DFT results

compound	symmetry	case	method	mean atomic volume [Å³ per atom]
monoclinic V<sub>10</sub>Ru	#12	(001)-plane biaxial strain: -1%	PET-OMat-S (machine-learned potential)	13.3